Calculated properties

Task: estimate the r2SCAN ΔSCF on r2SCAN+rVV10 geometries result for a Zn atom (bonded to 2 C, and to 2 Al of the surface) of intact adsorbed ZnMe2 on bare NiAl(110) (coverage 1.08 per nm²) (remark: not checked against measurements; at best metastable, as a reacted form is lower).
Answer: core-level Zn 2p3/2 binding-energy shift (relative to Zn bonded to 2 C in gaseous ZnMe2, after adding the adsorbate-free surface's work function) -2.67 eV, initial-state part of the Zn 2p3/2 shift (relative to Zn bonded to 2 C in gaseous ZnMe2, after adding the adsorbate-free surface's work function) 0.59 eV and final-state (screening) part of the Zn 2p3/2 shift (relative to Zn bonded to 2 C in gaseous ZnMe2, after adding the adsorbate-free surface's work function) -3.26 eV

Task: estimate the HSE06 ΔSCF on r2SCAN+rVV10 geometries result for a Zn atom (in C2H5Zn; bonded to C, and to 2 O of the surface) of the adsorbed product of the step O-H* + ZnEt2 → O-ZnEt* + C2H6 on TiO2(001) (anatase, hydroxylated, terminal OH at 4.7 nm⁻²) (adsorbate coverage of 0.78 per nm²) (remark: not checked against measurements; the real surface's full reconstruction is left out; the product may have lower forms).
Answer: core-level Zn 2p3/2 binding-energy shift (relative to Zn bonded to 2 C in gaseous ZnEt2) -0.97 eV

Q: What does HSE06 ΔSCF on r2SCAN+rVV10 geometries give for a surface Zn atom (bonded to 3 O and F; 2.6 Å below the surface's top heavy atom; one of 4 alike) of fluorinated wurtzite ZnO(10-10), with 11.9 F per nm² (remark: its lab check passed, but had no case like this; the surface is metastable, as it has a lower form)?
A: The core-level Zn 2p3/2 binding-energy shift (relative to the substrate's own line) is 0.02 eV.

Task: estimate the PBEsol ΔSCF on r2SCAN+rVV10 geometries result for a surface Zn atom (bonded to 3 O, and to Cl of the adsorbate; 1.7 Å below the adsorbate-free surface's top heavy atom) beside intact adsorbed AlCl3 on InGaZnO4 (amorphous, bare surface) (adsorbate coverage of 0.86 per nm²) (remark: its lab check passed, but had no case like this; one small patch, and a learned potential made the glass).
Answer: core-level Zn 2p3/2 binding-energy shift (relative to the substrate's own line) 0.52 eV

Q: What does RPBE ΔSCF on r2SCAN+rVV10 geometries give for a Zn atom (in CH3Zn; bonded to C, and to 3 Rh of the surface) of reacted ZnMe2 (split into CH3Zn (on Rh) and CH3 (on Rh)) on pristine rhodium (111) substrate (adsorbate coverage of 1.01 per nm²) (remark: not checked against measurements; other products may be lower)?
A: The core-level Zn 2p3/2 binding-energy shift (relative to Zn bonded to 2 C in gaseous ZnMe2, after adding the adsorbate-free surface's work function) is -2.81 eV.

Task: estimate the r2SCAN ΔSCF on r2SCAN+rVV10 geometries result for a Zn atom (in C2H7HfO3Zn; bonded to 2 O and C) of the adsorbed product of the step Hf-O-H* + ZnEt2 → Hf-O-ZnEt* + C2H6 (earlier: HfCl4 binds at O-H and loses Cl as HCl, then H2O replaces the grafted group's Cl with OH, releasing HCl (three times)) on α-cristobalite SiO2(101) surface with 4.9 single silanol groups per nm² (adsorbate coverage of 0.61 per nm²) (remark: not checked against measurements; the product may have lower forms).
Answer: core-level Zn 2p3/2 binding-energy shift (relative to Zn bonded to 2 C in gaseous ZnEt2) -0.28 eV, initial-state part of the Zn 2p3/2 shift (relative to Zn bonded to 2 C in gaseous ZnEt2) 0.18 eV and final-state (screening) part of the Zn 2p3/2 shift (relative to Zn bonded to 2 C in gaseous ZnEt2) -0.46 eV

Q: What does RPBE ΔSCF on r2SCAN+rVV10 geometries give for a Zn atom (bonded to 2 C, and to 2 Al and 2 Ru of the surface) of intact adsorbed ZnEt2 on bare RuAl(110) (coverage 1.00 per nm²) (remark: not checked against measurements; at best metastable, as a reacted form is lower)?
A: The core-level Zn 2p3/2 binding-energy shift (relative to Zn bonded to 2 C in gaseous ZnEt2, after adding the adsorbate-free surface's work function) is -2.25 eV.

Q: What does RPBE ΔSCF on r2SCAN+rVV10 geometries give for a Zn atom (in CH3Zn; bonded to C, and to 2 Si and 2 Ni of the surface) of reacted ZnMe2 (split into CH3Zn (on Ni and Si) and CH3 (on Si)) on clean (010)-oriented NiSi surface (Pnma convention, b shorter than a and c) (adsorbate coverage of 0.89 per nm²) (remark: not checked against measurements; the thin slab distorts; the surface is metastable, as it has a lower form; other products may be lower)?
A: The core-level Zn 2p3/2 binding-energy shift (relative to Zn bonded to 2 C in gaseous ZnMe2, after adding the adsorbate-free surface's work function) is -2.76 eV.

Q: What does RPBE ΔSCF on r2SCAN+rVV10 geometries give for a Zn atom (in C2H5Zn; bonded to C, and to 3 Ir of the surface) of reacted ZnEt2 (split into C2H5Zn (on Ir) and C2H5 (on Ir)) on pristine iridium (111) substrate (adsorbate coverage of 0.98 per nm²) (remark: not checked against measurements; other products may be lower)?
A: The core-level Zn 2p3/2 binding-energy shift (relative to Zn bonded to 2 C in gaseous ZnEt2, after adding the adsorbate-free surface's work function) is -2.14 eV.